First-principles data

PBEsol run on Nb6TeS (Pm-3) (remark: doubtful: the cell and its end members may not have kept one structure) finished: excess enthalpy over a mechanical mixture of Pm-3n Nb3Te and Pm-3n Nb3S = 45.19 meV/atom